DFT results

According to MACE-MPA-0 (machine-learned potential), La₄Hf₃ZrO₁₄ [R3̄m] has a formation energy of -3.74 eV per atom. According to DFT (PBE), LaCu2InO4 [C2/m] has a formation energy of -1.66 eV per atom. At the MACE-MPA-0 (machine-learned potential) level, zincblende InBi shows a formation energy of 0.02 eV per atom. According to DFT (r2SCAN), Al₂Ga₂SbAs₃ [Cmm2] has a formation energy of -0.43 eV per atom. According to PET-OMat-S (machine-learned potential), a sheet of Hf4SeS3Te4 has a formation energy of -1.17 eV per atom. According to DFT (r2SCAN), InGaS₂ [P6₃mc] (remark: doubtful: it includes the strain energy of another functional's geometry) has a formation energy of -0.72 eV per atom. According to DFT (LDA), WSSe [Cm] (remark: doubtful: it includes the strain energy of another functional's geometry) has a formation energy of -0.81 eV per atom. According to DFT (PBEsol), OsPt4 [R-3m] has a formation energy of 0.03 eV per atom. According to PW91, PtZnGa₂Al₂ [R3m] (remark: doubtful: it includes the strain energy of another functional's geometry) has a formation energy of -0.37 eV per atom. At the DFT (PBEsol) level, MgZnO₂ [R3̄m] (remark: doubtful: it includes the strain energy of another functional's geometry) shows a formation energy of -2.07 eV per atom. At the PBE+D3(BJ) level, MoSeTe [R3m] shows a formation energy of -0.46 eV per atom. At the DFT (r2SCAN) level, WSnSe₄ [P6̄m2] (remark: doubtful: it includes the strain energy of another functional's geometry) shows a formation energy of -0.25 eV per atom. According to MACE-MPA-0 (machine-learned potential), BaSr₃Zr₂Sn₂O₁₂ [I4mm] has a formation energy of -2.85 eV per atom. According to PBE+D3, a freestanding sheet of Ge₂CO₂ [I4̄m2] (1L nanosheet) has a formation energy of -0.56 eV per atom. At the PET-OMAD-S (machine-learned potential) level, TiPt₃Si₃Ge [Pm] shows a formation energy of -0.62 eV per atom. According to r²SCAN+D3(BJ), Na₈Ti₃SnO₁₂ [C2] (remark: doubtful: it includes the strain energy of another functional's geometry) has a formation energy of -2.52 eV per atom. At the DFT (PBEsol) level, SnSi3 [Fmm2] (remark: doubtful: it includes the strain energy of another functional's geometry) shows a formation energy of 0.19 eV per atom. At the MS2 level, KH₂OBr₃ [Pc] (remark: doubtful: it includes the strain energy of another functional's geometry) shows a formation energy of -1.02 eV per atom. According to PET-MAD-S 1.6+D3(BJ) (machine-learned potential), Sr₂ZnS₃ [Pnma] has a formation energy of -2.05 eV per atom. According to DFT (PBEsol), TaW₂Mo₂C₅ [P3m1] has a formation energy of -0.24 eV per atom. At the DFT (PBEsol) level, Zn₃SeTe₂ [C222] shows a formation energy of -0.47 eV per atom. At the DFT (PBEsol) level, YFeNi₄ [P6̄m2] shows a formation energy of -0.24 eV per atom. According to LAK, K₂MnV₂O₇ [P4̄2₁m] (remark: doubtful: it includes the strain energy of another functional's geometry) has a formation energy of -2.59 eV per atom. At the SevenNet-l3i5 (machine-learned potential) level, BiSbSeTe₂ [P2/m] (remark: doubtful: it includes the strain energy of another functional's geometry) shows a formation energy of -0.25 eV per atom. At the PET-OMat-S (machine-learned potential) level, HfTi₂N₃ [P3̄m1] shows a formation energy of -1.77 eV per atom. According to PBE+D3(BJ), In₂GaSb₃ [P3m1] (remark: doubtful: it includes the strain energy of another functional's geometry) has a formation energy of -0.04 eV per atom. According to PBE+D3(BJ), ZrCl₄ [P2/c] has a formation energy of -1.95 eV per atom. As measured, it has a formation enthalpy of -980.5 kJ/mol, or -2.032 eV/atom (single crystal, 298 K). According to LAK, Ga₂Al₃Sb₅ [Imm2] (remark: doubtful: it includes the strain energy of another functional's geometry) has a formation energy of -0.25 eV per atom. At the PET-MAD-S 1.6 (machine-learned potential) level, a freestanding sheet of Ta₃Br₈ [P3̄m1] (1L nanosheet) (remark: doubtful: it includes the strain energy of another functional's geometry) shows a formation energy of -1.11 eV per atom. At the PET-OMAD-S (machine-learned potential) level, MgZn₅S₃Te₃ [P31m] shows a formation energy of -0.59 eV per atom. According to r²SCAN+rVV10, a freestanding sheet of Hf₄Se₃S₅ [Cm] (1L nanosheet) (remark: doubtful: it includes the strain energy of another functional's geometry) has a formation energy of -1.68 eV per atom. At the DFT (PBE) level, a freestanding sheet of NbWSe₄ [C2/m] (1L nanosheet) (remark: doubtful: it includes the strain energy of another functional's geometry) shows a formation energy of -0.69 eV per atom.